First-principles data

We ran PET-OMat-S (machine-learned potential) on monoclinic tungsten molybdenum chromium carbide (W2MoCrC4) (space group Cm) and found that its average volume per atom is 10.0 A^3/atom.

When tetragonal intermetallic IrAg2CuAl2 (space group P-4m2) (at 16 GPa) is calculated with DFT (PBEsol), the average volume per atom is 15.7 A^3/atom.

We ran DFT (PBE) on cubic lithium scandium indium iodide (Li2ScInI6) (space group Fm-3m) and found that its average volume per atom is 46.4 A^3/atom.

When trigonal hafnium ruthenium nitride (HfRu2N3) (space group P-3m1) is calculated with DFT (PBEsol), the average volume per atom is 10.0 A^3/atom.